Computed values

formula, case, method, remark, stable charge with the Fermi level at the VBM of Si0.5Ge0.5 [e], stable charge with the Fermi level at the CBM of Si0.5Ge0.5 [e]
a Si vacancy near the interface of SiO2 on Si0.5Ge0.5(001) strained to Si, "7.9 Å into the Si0.5Ge0.5 from interface 1, at a site bonded to 2 Ge + 2 Si", hybrid DFT (HSE06), one site in one model; shallow levels aren't counted, 0.00, -2